First-principles data

| Compound | Space group | Theory | Bulk modulus B [GPa] |
|---|---|---|---|
| sulvanite (Cu3VS4) | - | r²SCAN+rVV10 | 50 |
| cubic AuAt | F-43m, #216 | r²SCAN+rVV10 | 42 |
| tetragonal Ta5Sb2As | I4/mcm, #140 | r²SCAN+rVV10 | 196 |
| Ca2SnGeTe4 | Cm | r²SCAN+rVV10 | 37 |
| cubic Cd4Te3Se | P-43m, #215 | r²SCAN+rVV10 | 45 |
| monoclinic NdCrOSe2 | C2/m, #12 | DFT-r2SCAN | 100 |
| Rb2Sn2S3 | I213 | r²SCAN+rVV10 | 15 |
| hexagonal LiIrMo3O8 | P63mc, #186 | r²SCAN+U | 193 |
| monoclinic Hf5Se8 | C2/m, #12 | r²SCAN+rVV10 | 70 |
| LiIn2Al3S8 | Imm2 | r²SCAN+rVV10 | 76 |
| orthorhombic AlS (aluminum monosulfide) | Pnnm, #58 | DFT-r2SCAN | 25 |
| ThHfN2 | R-3m | DFT-PBEsol | 225 |